DFT results

Compound	Symmetry	System	Functional	Remark	Result
rhombohedral Ca3Ni7B2	R-3m, no. 166	-	r2SCAN meta-GGA	-	highest phonon energy 77 meV
Gd3MnAlS7	P63	-	r2SCAN meta-GGA	-	rms displacement at 298 K (S, c) 0.089 Å; rms displacement at 298 K (S, perpendicular to c) 0.090 Å
monoclinic Ca5MgSe6	C2/m, no. 12	valence-band holes	r²SCAN with spin–orbit coupling	-	Seebeck coefficient at 300 K (doping 1e+18 per cm³) 492 μV/K; Seebeck coefficient at 300 K (doping 1e+19 per cm³) 297 μV/K; Seebeck coefficient at 300 K (doping 1e+20 per cm³) 123 μV/K; Seebeck coefficient at 300 K (doping 1e+21 per cm³) 34 μV/K
trigonal YCuSeS	P3m1, no. 156	-	r²SCAN with spin–orbit coupling	-	undoped carriers of each sign (900 K) 3.5e+16 per cm³
orthorhombic Ba3ZrF10	Cmcm, no. 63	at 300 K	r2SCAN meta-GGA	-	lattice thermal conductivity 0.95 W/(m K); isotopically pure lattice thermal conductivity 0.95 W/(m K); lattice thermal conductivity in 100 nm grains 0.89 W/(m K); lattice thermal diffusivity 0.41 mm²/s; isochoric heat capacity 2.31 MJ/(m³ K); heat capacity weighted anharmonic linewidth percent of frequency 7.0
PtS2	R-3m	-	HSE06 with spin–orbit coupling	-	undoped Seebeck coefficient (a, 900 K) -415 μV/K; undoped Seebeck coefficient (c, 900 K) -534 μV/K
tetragonal Mg3Hg2Se5	I-4m2, no. 119	-	r²SCAN with spin–orbit coupling	The undoped crystal's own electrons and holes change the coefficient by 10 μV/K or more up to 10¹⁸ per cm³ at 900 K, and the second set's often at heavier doping and lower temperature too. Those values hang on the gap, and on giving electrons and holes the same relaxation time. r2SCAN usually makes a gap too narrow. HSE06 gives these bands a gap of 1.35 eV	undoped Seebeck coefficient (600 K) -562 μV/K; undoped Seebeck coefficient (900 K) -356 μV/K
triclinic CuRuF6	P-1, no. 2	at 300 K	r2SCAN meta-GGA	-	cubic forces at classical thermal displacements percent of harmonic 19; four phonon percent of heat carrying phonons scattering 13; tunnelling percent of conductivity 5
hexagonal ThCu2	P6/mmm, no. 191	-	r2SCAN meta-GGA	-	highest phonon frequency 207 cm-1; mean phonon frequency 117 cm-1; Debye temperature of the mean phonon frequency 225 K; widest phonon gap 7 cm-1; zero point energy 21.8 meV/atom; isochoric specific heat at 298 K 0.202 J/(g K)
trigonal ZrWMoO8	P3m1, no. 156	-	r²SCAN and r²SCAN+rVV10	signs depend on the cell's orientation	ions' part of the Pockels coefficient (r22) 0.62 pm/V; ions' part of the Pockels coefficient (r51) 0.66 pm/V; ions' part of the Pockels coefficient (r13) 0.23 pm/V; ions' part of the Pockels coefficient (r33) 0.00 pm/V
L12 Fe3Ge	-	-	DFT (PBEsol)	-	current weighted mean free path at 300 K 13 nm; currents spin polarisation towards the majority 37 %
tetragonal BaAl2Si2	I4/mmm, no. 139	-	r2SCAN meta-GGA	-	resistivity at 300 K 35.0 μΩ cm
Cu2SnTe3	Imm2	-	r²SCAN with spin–orbit coupling	The undoped crystal's own electrons and holes change the coefficient by 10 μV/K or more up to 10²⁰ per cm³ at 300 K, up to 10²⁰ at 600 K and up to 10²¹ at 900 K, and the second set's often at heavier doping and lower temperature too. Those values, of which some even have their sign reversed, hang on the overlap, and on giving electrons and holes the same relaxation time. r2SCAN can close a real gap. HSE06 gives these bands no gap	undoped Seebeck coefficient (c, 300 K) 11 μV/K; undoped Seebeck coefficient (c, 600 K) 11 μV/K; undoped Seebeck coefficient (c, 900 K) 9 μV/K
LaScMoO6	P312	electrons	HSE06 with spin–orbit coupling	-	Seebeck coefficient at 600 K (doping 1e+18 per cm³) -757 μV/K; Seebeck coefficient at 600 K (doping 1e+19 per cm³) -559 μV/K; Seebeck coefficient at 600 K (doping 1e+20 per cm³) -362 μV/K; Seebeck coefficient at 600 K (doping 1e+21 per cm³) -182 μV/K
triclinic CuC6O4N8H4	P-1, no. 2	-	r²SCAN+rVV10	-	mean on site force constant (Cu) 198 N/m; mean on site force constant (C) 861 N/m; mean on site force constant (O) 390 N/m; mean on site force constant (N) 681 N/m; mean on site force constant (H) 235 N/m
layered perovskite Sr2TiO4	-	free carriers (electrons)	r²SCAN with spin–orbit coupling	-	Seebeck coefficient at 600 K (doping 1e+18 per cm³) -604 μV/K; Seebeck coefficient at 600 K (doping 1e+19 per cm³) -406 μV/K; Seebeck coefficient at 600 K (doping 1e+20 per cm³) -208 μV/K; Seebeck coefficient at 600 K (doping 1e+21 per cm³) -43 μV/K
tetragonal Sr2Ca2As2O	I4/mmm, no. 139	-	r²SCAN+rVV10	-	energy of formation -2.01 eV per atom
olivine-type Ca2GeO4	-	Ge 3d core electrons, reference: germanium, in space group 227	r2SCAN meta-GGA	-	binding energy from the valence band top 28.02 eV; binding energy shift -1.34 eV; initial state part of the shift -2.67 eV; screening part of the shift 1.34 eV
rhombohedral Sr2MnPdO6	R-3, no. 148	-	r²SCAN+U	without LO-TO splitting	top optical phonon 673 cm⁻¹
rhombohedral Lu2O3	R-3c, no. 167	-	r2SCAN meta-GGA	-	mean longitudinal polar phonon 71 meV
Ti2GeC MAX phase	P6_3/mmc, no. 194	-	r2SCAN meta-GGA	-	superconducting temperature at other mu star (0.10) 0.54 K; superconducting temperature at other mu star (0.16) 0.00 K
rhombohedral Sc3Ir4Sn	R-3m, no. 166	-	r2SCAN meta-GGA	-	computed band gap with spin-orbit coupling 0.00 eV
monoclinic BiSnBS4	P2_1, no. 4	-	HSE06 with spin–orbit coupling	-	undoped conductivity over relaxation time (best conducting, 900 K) 0.00017 ×10¹⁸ per Ω m s; undoped conductivity over relaxation time (second, 900 K) 0.00014 ×10¹⁸ per Ω m s; undoped conductivity over relaxation time (third, 900 K) 4.4e-05 ×10¹⁸ per Ω m s
tetragonal Sr3CaF8	I4/mmm, no. 139	-	HSE06 hybrid DFT	-	electronic permittivity 2.11; refractive index 1.45; birefringence 0.000; reflectance below the gap 0.034; electronic polarisability 11.9 Å³ per formula unit
Li3Nb4O12	P1	-	r²SCAN and HSE06	signs depend on the cell's orientation	piezoelectric stress coefficient (e11) -1.09 C/m²; piezoelectric stress coefficient (e12) 0.50 C/m²; piezoelectric stress coefficient (e13) -0.28 C/m²; piezoelectric stress coefficient (e14) -0.85 C/m²; piezoelectric stress coefficient (e15) -2.56 C/m²; piezoelectric stress coefficient (e16) -2.20 C/m²
monoclinic CsRbWS4	P2_1/m, no. 11	at 300 K	r²SCAN+rVV10	-	cubic forces at classical thermal displacements percent of harmonic 18; four phonon percent of heat carrying phonons scattering 17; tunnelling percent of conductivity 21
VP2O7	C2/c	at 600 K	r²SCAN+U	-	lattice thermal conductivity within one 100 nm grain (a) 3.0 W/(m K); lattice thermal conductivity within one 100 nm grain (b) 3.2 W/(m K); lattice thermal conductivity within one 100 nm grain (c) 3.2 W/(m K)
hexagonal Mo9Se11	P6_3/m, no. 176	at 600 K	r2SCAN meta-GGA	-	cubic forces at classical thermal displacements percent of harmonic 24; four phonon percent of heat carrying phonons scattering 5; tunnelling percent of conductivity 16
rhombohedral SrNbF6	R-3m, no. 166	-	r2SCAN meta-GGA	without LO-TO splitting	top optical phonon 631 cm⁻¹
Ag	-	at 300 K	r2SCAN meta-GGA	-	cubic forces at classical thermal displacements percent of harmonic 25; four phonon percent of heat carrying phonons scattering 21; tunnelling percent of conductivity 1
tetragonal MgIn2Te4	P-42m, no. 111	-	r²SCAN and r²SCAN+rVV10	-	static permittivity 10.6
monoclinic BaZn(SeO3)2	P2_1/c, no. 14	at 300 K	r2SCAN meta-GGA	-	lattice thermal conductivity within one 100 nm grain (a) 0.78 W/(m K); lattice thermal conductivity within one 100 nm grain (b) 0.47 W/(m K); lattice thermal conductivity within one 100 nm grain (c) 0.70 W/(m K)